Simulation summary

Formula & Space group & Case & Method & net magnetic moment μ [μ_B/atom] \\
\hline
NpAlGa & P6/mmm & P6/mmm order with 40% unlike pairs & PBEsol & 1.19 \\
Re$_3$S$_3$SeTe$_2$ & Cm, No. 8 & - & TM & 0.11 \\
Rh5Co & P4/mmm & - & PBEsol & 0.00 \\
ThCr2Si2-type Co₂SmP₂ & - & - & r2SCAN+SOC & 1.41 \\